* Hf2NbHS6 in P63/mmc: r2SCAN+D4 lowest hole effective mass in any crystal direction 0.33 m0, energy separation to the next band at the valence band maximum 0.00 eV, average in-plane mh* 0.33 m0
* GaInTeO6 in #149: a calculation of effective masses (r2SCAN on HSE06's structure, without spin-orbit coupling) lowest hole effective mass in any crystal direction 1.93 m0, largest principal effective mass of holes 26.35 m0, energy separation to the next band at the valence band maximum 0.34 eV, smallest vertical gap to the next band up among states near the conduction band edge 4.76 eV, smallest energy separation to the next band among states near the valence band maximum 0.03 eV
* calcium gallate (CaGa2O4) in #227: a calculation of effective masses (r2SCAN on HSE06's structure, without spin-orbit coupling) lowest hole effective mass in any crystal direction 5.26 m0, largest principal effective mass of holes 5.26 m0, energy separation to the next band at the valence band maximum 0.00 eV, smallest vertical gap to the next band up among states near the conduction band edge 2.85 eV, smallest energy separation to the next band among states near the valence band maximum 0.00 eV
* HfLaSbO6 in #149: a calculation of effective masses (r2SCAN on HSE06's structure, without spin-orbit coupling) lowest hole effective mass in any crystal direction 5.20 m0, largest principal effective mass of holes 10.54 m0, energy separation to the next band at the valence band maximum 0.25 eV, smallest vertical gap to the next band up among states near the conduction band edge 1.51 eV, smallest energy separation to the next band among states near the valence band maximum 0.04 eV
* HfBa2O4 in #139: a calculation of effective masses (r2SCAN on HSE06's structure, without spin-orbit coupling) lowest hole effective mass in any crystal direction 0.93 m0, largest principal effective mass of holes 3.40 m0, energy separation to the next band at the valence band maximum 0.52 eV, smallest vertical gap to the next band up among states near the conduction band edge 0.14 eV, smallest energy separation to the next band among states near the valence band maximum 0.24 eV
* BeZnSe2 in #26: a calculation of effective masses (r2SCAN on HSE06's structure, without spin-orbit coupling) lowest hole effective mass in any crystal direction 0.29 m0, largest principal effective mass of holes 1.51 m0, energy separation to the next band at the valence band maximum 0.17 eV, smallest vertical gap to the next band up among states near the conduction band edge 0.22 eV, smallest energy separation to the next band among states near the valence band maximum 0.08 eV
* PdIBr in P21/c: a calculation of effective masses (r2SCAN on HSE06+D3's structure, without spin-orbit coupling) lowest hole effective mass in any crystal direction 1.51 m0, largest principal effective mass of holes 3.97 m0, energy separation to the next band at the valence band maximum 0.19 eV, smallest vertical gap to the next band up among states near the conduction band edge 0.00 eV, smallest energy separation to the next band among states near the valence band maximum 0.00 eV, r2SCAN-calculated heaviest directional mass among electrons and holes 3.97 m0
* molybdenum trioxide (MoO3) in #20: r2SCAN+D4 lowest hole effective mass in any crystal direction 2.23 m0, energy separation to the next band at the valence band maximum 0.40 eV, mean conduction-band effective mass parallel to the layers 0.21 m0
* Mo2WSe4S2 in #156: r2SCAN+D4 lowest hole effective mass in any crystal direction 0.73 m0, largest principal effective mass of holes 1.82 m0, energy separation to the next band at the valence band maximum 0.42 eV, mean conduction-band effective mass parallel to the layers 0.29 m0
* ScSeBr in Cmcm: a calculation of effective masses (r2SCAN on HSE06+D3's structure, without spin-orbit coupling) lowest hole effective mass in any crystal direction 0.28 m0, largest principal effective mass of holes 28.87 m0, energy separation to the next band at the valence band maximum 0.55 eV, smallest vertical gap to the next band up among states near the conduction band edge 0.05 eV, smallest energy separation to the next band among states near the valence band maximum 0.20 eV
* monoclinic yttrium oxytungstate: a calculation of effective masses (r2SCAN on HSE06's structure, without spin-orbit coupling) lowest hole effective mass in any crystal direction 4.51 m0, largest principal effective mass of holes 7.26 m0, energy separation to the next band at the valence band maximum 0.12 eV, smallest vertical gap to the next band up among states near the conduction band edge 0.00 eV, smallest energy separation to the next band among states near the valence band maximum 0.00 eV, energy separation between the CBM and the opposite-spin conduction band edge 0.00 eV
* Cd3O2S in Cmc21: a calculation of effective masses (r2SCAN on HSE06's structure, without spin-orbit coupling) lowest hole effective mass in any crystal direction 0.89 m0, largest principal effective mass of holes 2.54 m0, m*_DOS,h 1.81 m0, energy separation to the next band at the valence band maximum 0.07 eV, smallest energy separation to the next band among states near the valence band maximum 0.00 eV
* SnGa2SrO6 in #12: a calculation of effective masses (r2SCAN on HSE06's structure, without spin-orbit coupling) lowest hole effective mass in any crystal direction 2.81 m0, largest principal effective mass of holes 11.3 m0, energy separation to the next band at the valence band maximum 0.24 eV, smallest vertical gap to the next band up among states near the conduction band edge 3.23 eV, smallest energy separation to the next band among states near the valence band maximum 0.00 eV
* cristobalite-like boron phosphate: a calculation of effective masses (r2SCAN on HSE06's structure, without spin-orbit coupling) lowest hole effective mass in any crystal direction 5.22 m0, largest principal effective mass of holes 5.88 m0, energy separation to the next band at the valence band maximum 0.00 eV, smallest vertical gap to the next band up among states near the conduction band edge 1.27 eV, smallest energy separation to the next band among states near the valence band maximum 0.00 eV
* MoBTe3 in #164: r2SCAN+D4 lowest hole effective mass in any crystal direction 1.30 m0, largest principal effective mass of holes 1.85 m0, energy separation to the next band at the valence band maximum 0.18 eV, average in-plane mh* 1.30 m0
* cadmium stannate (Cd2SnO4) in #55: a calculation of effective masses (r2SCAN on HSE06's structure, without spin-orbit coupling) lowest hole effective mass in any crystal direction 1.84 m0, largest principal effective mass of holes 36.87 m0, energy separation to the next band at the valence band maximum 0.02 eV, smallest vertical gap to the next band up among states near the conduction band edge 2.94 eV, smallest energy separation to the next band among states near the valence band maximum 0.00 eV, average effective mass of the heavier carrier (r2SCAN) 2.98 m0